DFT results

crystal & system & theory & remark & result \\
\hline
amorphous InGaZnO4 with 6.9 OH per nm² & reaction O-H* + O-GaMe2* → (O)2GaMe* + CH4 (later ligand exchange; following O-H* + GaMe3 → O-GaMe2* + CH4; the grafted Ga is bonded to two O of the surface), 1.16 nm² cell & ωB97M-V//r2SCAN+rVV10 & not checked against measurements; one patch of a glass that a learned potential made & energy change of reaction to the separated products at the most favorable site identified 0.01 eV \\
OH-functionalized amorphous SiO₂ (4.1 groups/nm²) & reaction O-H* + O-Ti(C5Me5)(OMe)2* → (O)2Ti(C5Me5)(OMe)* + MeOH (later ligand exchange; following O-H* + Ti(C5Me5)(OMe)3 → O-Ti(C5Me5)(OMe)2* + MeOH; the grafted Ti is bonded to one O of the surface), 1.45 nm² cell & HSE06-D3(BJ)//r2SCAN+rVV10 with a ωB97M-V cluster correction & not checked against measurements; may be largely strain; one patch of a glass that a learned potential made & energy of the separated products relative to the initial state 0.94 eV; reaction energy to the adsorbed products, before desorption 0.92 eV; gaseous product desorption energy 0.01 eV \\
the reaction Ir(CH2CCH2)* → Ir* + CH2CCH2* on Si-terminated IrSi(011) (axes b < a < c) precovered with 16.5 Si per nm² & 1.57 nm² cell & r2SCAN+rVV10//rev-vdW-DF2 & this method puts whole depositions too far uphill; the surface itself rearranges & reaction energy with each species adsorbed separately -1.31 eV \\
SiH₃CH₃(ads) → CH₃(ads) + SiH₃(ads) on the Si-terminated (111) surface of CoSi₂ at a PF₃ precoverage of 1.8 nm⁻² & 1.12 nm² cell & r2SCAN+rVV10//rev-vdW-DF2 & not checked against measurements & reaction energy with each species adsorbed separately -0.84 eV \\